Al-doped BaZrO3 perovskite with 1 Al on Zr sites and 1 interstitial hydrogen per 8 f.u. (unstressed, most stable arrangement identified, Pm space group, pseudo-cubic notation with a ≤ b ≤ c) was studied in PBEsol on r²SCAN+rVV10 geometries (remark: not checked against measurements; its symmetry isn't settled), where its mean Born effective charge of H along a equals 0.75 e, its mean Born effective charge of H along b equals 0.37 e and its mean Born effective charge of H along c equals 0.81 e.